With r²SCAN, we obtain for the (110) surface of tetragonal V₃O₇ (trivanadium heptoxide) in #129 a WF of 5.4 eV. Calculations on the (010) surface of orthorhombic TaPd₄PtAu₄ in #65 with r²SCAN yield a WF of 5.1 eV. Calculations on VCoRu3Al3 in R-3m with r²SCAN yield a computed E_gap of 0.0 eV. With evGW0 from r2SCAN, we obtain for HfSnO3 in R-3 an evGW0 direct band gap of 5.47 eV. With r²SCAN, we obtain for rhombohedral CaSc₂Zr₁₀C₈O₈ in #166 a modulus of elasticity in shear of 76 GPa and an E of 186 GPa. With r²SCAN, we obtain for LaTiClF6 in P4/nmm an atomic volume of 16 Å^3/atom. With r²SCAN, we obtain for triclinic Pt₄Bi₃Sb₅ in #1 a bulk elastic modulus of 106 GPa. With r²SCAN, we obtain for NiPtSi2 in Pmn21 a bulk elastic modulus of 183 GPa. With r2SCAN+rVV10, we obtain for orthorhombic NiIn₈Se₆ in #58 an atomic volume of 26 Å^3/atom. With r2SCAN+rVV10, we obtain for the (102) surface of tetragonal ordered InAs₀.₂₅P₀.₇₅ in #121 an ionization energy of 5.3 eV. Calculations on Nb3V2Ge3C in P63/mcm with r2SCAN+rVV10 yield a magnetic moment of 0.0 μB per atom. Calculations on the (110) surface of cubic ZrCuSb in #216 with r²SCAN (remark: perhaps lowered by a distortion) yield a surface formation energy of 0.5 J m⁻². With r2SCAN+U, we obtain for orthorhombic MnIn₂O₄ in #74 a formation energy per atom of -1.9 eV per atom. With r2SCAN+rVV10, we obtain for monoclinic Li₂MgB₄C₄ in #12 a bulk elastic modulus of 163 GPa. With r²SCAN, we obtain for tetragonal TiCoGa₅ in #123 a modulus of elasticity in shear of 59 GPa and an E of 153 GPa. Calculations on tetragonal CuO (cupric oxide) in #131 with r²SCAN yield a D_calc of 6.14 g/cc, a decomposition energy ΔEd (compound minus competing phases) of 9 meV per atom and an energy of cohesion of 4.13 eV per atom. Experimentally, CuO (C2/c) has a cohesive energy of 744.8 kJ/mol (standard enthalpy of atomisation at 298 K). Experimentally, CuO (tenorite, C2/c) has a density of 6.4 g/cm³. With r²SCAN, we obtain for a dilute Cu dopant in monoclinic UCN in #12 a dissolution energy of copper of 2.03 eV, a solution energy of Cu at the solubility limit of 2.03 eV, a Cu solute misfit volume ΔV of 2.9 Å³ and an enthalpy of solution at saturation relative to that from the pure element of 0.00 eV. With r²SCAN, we obtain for TiFe14Co26Ni4Cu2Ga16Ge in Pm a formation energy per atom of -0.2 eV per atom. With r²SCAN, we obtain for monoclinic CdGa₄O₇ in #15 a D_calc of 5.26 g/cc, a decomposition energy ΔEd (compound minus competing phases) of 15 meV per atom and an energy of cohesion of 4.63 eV per atom. Calculations on orthorhombic OsSiTe in #31 with DD-r2SCANH with spin-orbit coupling yield a computed E_gap of 0.8 eV. With r²SCAN, we obtain for the (130) surface of tetragonal Nb₄O₅ in #87 a surface formation energy of 0.8 J m⁻². Calculations on the (101) surface of orthorhombic ScHf₅Pd₁₆Si₇ in #25 with r²SCAN yield a surface formation energy of 1.8 J m⁻². Calculations on Cs2Pd3Ir6Te12 in P-31m with r²SCAN yield a formation energy per atom of -0.4 eV per atom. With r²SCAN, we obtain for trigonal HfGe₂O₆ in #162 a formation energy per atom of -2.5 eV per atom.